* TiSi2(001) (Strukturbericht C54, clean surface), N atom (bonded to 2 C and Hf; one of 2 alike) of intact adsorbed Hf(NMe2)4, coverage 0.64 per nm²: r2SCAN ΔSCF on r2SCAN+rVV10 geometries (remark: not checked against measurements; the thin slab distorts; the surface is metastable, as it has a lower form) core-level N 1s binding-energy shift (relative to N bonded to 2 C and Hf in gaseous Hf(NMe2)4, after adding the adsorbate-free surface's work function) -0.96 eV, initial-state part of the N 1s shift (relative to N bonded to 2 C and Hf in gaseous Hf(NMe2)4, after adding the adsorbate-free surface's work function) 0.77 eV, final-state (screening) part of the N 1s shift (relative to N bonded to 2 C and Hf in gaseous Hf(NMe2)4, after adding the adsorbate-free surface's work function) -1.73 eV
* CH3N(CH)CHCN(CH3)CH3 adsorbed on the Co(0001) surface: rev-vdW-DF2 (remark: this method missed its lab check) formation energy (against CH4(g), NH3(g) and H2(g)) 5.94 eV